* reaction Ir(EtCp)* + H* → Ir* + EtCpH* on Al/Ir-terminated IrAl(110), EtCpH: 1-ethylcyclopentadiene: harmonic transition-state theory on rev-vdW-DF2 (remark: this method missed its lab check on barriers; a much lower path may exist; DFT didn't follow the whole path) base-10 logarithm of the per-site forward rate constant in s⁻¹ at 200 °C and unit coverages -10.2, base-10 logarithm of the per-site forward rate constant in s⁻¹ at 300 °C and unit coverages -6.4, base-10 logarithm of the per-site forward rate constant in s⁻¹ at 400 °C and unit coverages -3.7, log10 of the reverse rate constant in s⁻¹ at 300 °C, per site at unit coverages 5.4
* reaction Mo((CH3)3CN)2(N(CH3)2)2* → Mo((CH3)3CN)2(N(CH3)2)* + N(CH3)2* on Mo(111): harmonic transition-state theory on optB88-vdW//rev-vdW-DF2 (remark: the same calculation in rev-vdW-DF2 missed its lab check on barriers) log10 k_fwd (s⁻¹) at 200 °C 11.3, log10 k_fwd (s⁻¹) at 300 °C 11.6, log10 k_fwd (s⁻¹) at 400 °C 11.8, log10 of the reverse rate constant in s⁻¹ at 300 °C, per site at unit coverages -6.4, log10 of the reactive sticking probability at 300 °C 0.0
* decomposition of SiHF₂* into SiHF* and F* over Ni/Si-terminated NiSi(010) (lattice constants ordered b < a < c): harmonic transition-state theory on RPBE//rev-vdW-DF2 log10 k_fwd (s⁻¹) at 200 °C 9.6, log10 k_fwd (s⁻¹) at 300 °C 10.1, log10 k_fwd (s⁻¹) at 400 °C 10.4, log10 of the reverse rate constant in s⁻¹ at 300 °C, per site at unit coverages 6.1
* reaction Al(CH3CH(CH2)CH3)3* + TiCpCl3* → Al(CH3CH(CH2)CH3)3Cl* + TiCpCl2* on Al-terminated Al3Ti(110): harmonic transition-state theory on optB88-vdW//rev-vdW-DF2 (remark: the same calculation in rev-vdW-DF2 missed its lab check on barriers; only an estimate, as no saddle converged) base-10 logarithm of the per-site forward rate constant in s⁻¹ at 200 °C and unit coverages 7.8, base-10 logarithm of the per-site forward rate constant in s⁻¹ at 300 °C and unit coverages 8.4, base-10 logarithm of the per-site forward rate constant in s⁻¹ at 400 °C and unit coverages 8.9, log10 of the reverse rate constant in s⁻¹ at 300 °C, per site at unit coverages 0.4